DFT results

We ran r2SCAN+rVV10 on rhombohedral Ir1 Pt2 Te4 [#166] and found that its K_0 is 68 GPa.
We ran r2SCAN+rVV10 on rhombohedral B1 F7 O1 S1 [#160] and found that its K_0 is 23 GPa.